* rhombohedral Ga7S10 in R32: r²SCAN (remark: signs depend on the cell's orientation) piezoelectric stress coefficient (e11) -0.06 C/m², piezoelectric stress coefficient (e14) 0.06 C/m²
* Mg4SiS6 in Cc: r²SCAN (remark: signs depend on the cell's orientation) piezoelectric stress coefficient (e31) -0.32 C/m², piezoelectric stress coefficient (e32) -0.24 C/m², piezoelectric stress coefficient (e33) 0.21 C/m², piezoelectric stress coefficient (e35) 0.03 C/m²
* cubic LaAuSn in F-43m: r²SCAN (remark: signs depend on the cell's orientation) piezoelectric stress coefficient (e14) 0.33 C/m²
* monoclinic Zn4V2O9 in P2_1: r²SCAN (remark: signs depend on the cell's orientation) piezoelectric stress coefficient (e34) 0.19 C/m², piezoelectric stress coefficient (e36) -0.24 C/m²